compound, space group, system, functional, remark, calculated band gap [eV]
Cd5 Mg1 O7 Zn1, Cm, -, HSE06 hybrid DFT, -, 1.4
Cd1 Co2 P2, I4/mmm, -0.75% isotropic strain within the (100) plane, optB88-vdW, -, 0.0
Ni2 O8 V2 Zn1, Cmce, -, DFT (PBEsol), doubtful: two programs disagree under PBEsol, 0.5
H1 Se1 Tl1, Pm, -, PBE0, -, 1.5